Q: What does GGA-PBE give for Pb₄Te₃S (Pm3̄m, No. 221) (remark: doubtful: it includes the strain energy of another functional's geometry)?
A: The PbTe–PbS mixing energy (Fm3̄m endmembers as reference) is 56.55 meV/atom.